First-principles data

r2SCAN+rVV10 on a learned potential's paths run on CuHg2GaSe4 (space group I-4), Cu migration by the vacancy mechanism, path: the easiest finished: migration barrier via the ion's own sites only = 1.12 eV
r2SCAN+rVV10 on a learned potential's paths run on ordered Mg₀.₂₅Cd₀.₇₅Te (space group P4̄3m), migration of the magnesium vacancy, ion charge: 2, path: the easiest finished: migration barrier via the ion's own sites only = 1.30 eV